{"compound": "rhombohedral Mg2AlNbO6", "space_group": "No. 146", "method": "DFT (r2SCAN)", "magnetic moment per atom [μB per atom]": 0.00}
{"compound": "monoclinic Co7Ge2", "space_group": "No. 11", "method": "DFT (r2SCAN)", "B_0 [GPa]": 185}
{"compound": "triclinic RuGa2Sb6", "space_group": "No. 2", "method": "r2SCAN+rVV10", "B_0 [GPa]": 74}
{"compound": "cubic perovskite strontium chromite", "space_group": "No. 221", "method": "DFT (r2SCAN)", "magnetic moment per atom [μB per atom]": 0.00}